DFT results

Task: estimate the r²SCAN result for reidite (zirconium orthosilicate) [I41/a].
Answer: ρ 5.15 g cm⁻³, decomposition energy ΔE_d (compound minus competing phases) 69 meV atom⁻¹ and cohesive energy (E_coh) 6.97 eV atom⁻¹
Experiment gives it a density of 5.16 g/cm³ (reidite, scheelite type).

Task: estimate the r²SCAN result for CdLi2P2Zn [R3m].
Answer: ρ 4.09 g cm⁻³, decomposition energy ΔE_d (compound minus competing phases) 17 meV atom⁻¹ and cohesive energy (E_coh) 2.68 eV atom⁻¹

Q: What does r²SCAN give for HgPt [R-3m]?
A: The ρ is 18.16 g cm⁻³, the decomposition energy ΔE_d (compound minus competing phases) is 153 meV atom⁻¹, the cohesive energy (E_coh) is 3.00 eV atom⁻¹ and the Fermi-level density of states is 0.42 per eV per atom.

Q: What does GGA-PBEsol give for A15 Cr3Ge?
A: The ρ is 8.18 g cm⁻³ and the Fermi-level density of states is 0.75 per eV per atom.
In experiments on it, the density is 7.28 g/cm³ (cubic).

Q: What does r²SCAN give for LuPt2Si [Pnma]?
A: The ρ is 14.63 g cm⁻³, the decomposition energy ΔE_d (compound minus competing phases) is -13 meV atom⁻¹, the cohesive energy (E_coh) is 6.33 eV atom⁻¹ and the Fermi-level density of states is 0.34 per eV per atom.

Q: What does r²SCAN give for CdCeHg2 [Fm-3m]?
A: The ρ is 10.98 g cm⁻³ and the cohesive energy (E_coh) is 1.94 eV atom⁻¹.

Task: estimate the r²SCAN result for CeNiAl2 [Cmcm].
Answer: ρ 5.51 g cm⁻³, decomposition energy ΔE_d (compound minus competing phases) 1 meV atom⁻¹, cohesive energy (E_coh) 4.53 eV atom⁻¹ and Fermi-level density of states 0.81 per eV per atom

Q: What does r2SCAN+D4 give for scandium oxyiodide [C2/m]?
A: The ρ is 4.61 g cm⁻³ and the decomposition energy ΔE_d (compound minus competing phases) is -18 meV atom⁻¹.

Q: What does r2SCAN+rVV10 give for Ba2BiBr [R-3m]?
A: The ρ is 5.53 g cm⁻³, the decomposition energy ΔE_d (compound minus competing phases) is 50 meV atom⁻¹ and the cohesive energy (E_coh) is 3.82 eV atom⁻¹.

Q: What does r²SCAN give for Al3BaZn [I4mm]?
A: The ρ is 4.15 g cm⁻³, the decomposition energy ΔE_d (compound minus competing phases) is -11 meV atom⁻¹, the cohesive energy (E_coh) is 3.15 eV atom⁻¹ and the Fermi-level density of states is 0.34 per eV per atom.

Q: What does r²SCAN give for LiGeB [F-43m]?
A: The ρ is 4.44 g cm⁻³, the decomposition energy ΔE_d (compound minus competing phases) is 178 meV atom⁻¹ and the cohesive energy (E_coh) is 3.96 eV atom⁻¹.